With r2SCAN+rVV10, we obtain for a two-dimensional structure of bulk Janus 3R-MoSSe (layer count 2) (remark: doubtful) an E_vac − E_CBM of 3.86 eV.
Calculations on the (10-10) face of C1 Sn1 (P63mc, hexagonal) (H-capped slab of thickness 12.3 Å) with SevenNet-0 (machine-learned potential) yield an E_surf with the bulk solid and H2 molecules as reference states of -0.079 J m-2.
With MACE-MPA-0 (machine-learned potential), we obtain for the (110) surface of B2 RhAl (Pm-3m) (10.6 Å film) a surface energy per unit area of 1.85 J m-2.
With LDA, we obtain for I_S (next to 3 Mo) in Mo1 S4 V1 (P-6m2, hexagonal) (substitution level 1/16) a DOS near EF (about ±0.4 eV) of 0.372 states/eV per atom, a net spin magnetisation per cell of 0.000 Bohr magnetons and a largest on-site spin moment of 0.000 Bohr magnetons.
Calculations on As substituting for Ge (site 3 of 3) in a sheet of GeP (1 in 18) with PBE+D3 yield a net spin magnetisation per cell of 1 Bohr magnetons and a largest on-site spin moment of 0.202 Bohr magnetons.
Calculations on the (11-20) surface of R8 Ge (R-3) (12.5 Å film, hydrogen-capped) with r2SCAN yield an ionization energy of 4.52 eV.
Calculations on B substituting for C (site 2 of 6) in SnSi5C6 (P3m1) (1 in 24) with PBEsol yield a lattice parameter along the a axis of 3.163 angstrom, a unit-cell parameter c of 15.66 angstrom, a mean dopant-site bond length (CN = 4) of 1.958 angstrom and a ΔV_atom/V_atom of 0.839 %.
Calculations on zinc-blende AlP (F-43m) with CHGNet 0.3.0 (machine-learned potential) yield an incompressibility of 94 GPa. In the lab, it shows a bulk modulus of 95 GPa.
With PBEsol, we obtain for H_O (site 3 of 3) in alpha-CdSO4 (Pmn21, orthorhombic) (substitution level 1/16) a calculated largest gap near EF of 2.460 eV and a calculated energy separation between the highest filled and lowest empty states of 0.000 eV.
Calculations on the (110) face of zincblende GaBi (11.4 Å thick film) with PBE+D3(BJ) (remark: doubtful: it includes the strain energy of another functional's geometry) yield a surface energy per unit area of 0.52 J m-2.
Calculations on the (110) face of tetrataenite (NiFe) (10.7 Å thick film) with PBEsol yield an E_vac − EF of 4.71 eV.
With LDA, we obtain for the (001) face of S1 Zr1 (P4/nmm, tetragonal) (5.4 Å thick film) a surface energy per unit area of 0.53 J m-2.
Calculations on Co4 Cu5 Pt3 (Pmm2, orthorhombic) with PET-OMat-S (machine-learned potential) yield a mean atomic volume of 12.7 Å^3/atom.
With LDA, we obtain for the (11-20) face of Al1 In1 Sb2 (P3m1, trigonal) (4.5 Å thick film) an ionization energy of 5.36 eV.
With WC, we obtain for the (100) face of ε-Au3In (9.4 Å thick film) a DOS near EF (about ±0.2 eV) of 0.415 states/eV per atom.
Calculations on a sheet of WMoTeS3 with PBE (remark: doubtful: the gap is so narrow that the bands may be crossed or inverted) yield a calculated bandgap of 0.10 eV.